Computed values

GGA-PBEsol run on SrZnBi2 (space group I4/mmm), (112) slab finished: vacuum work function = 3.57 eV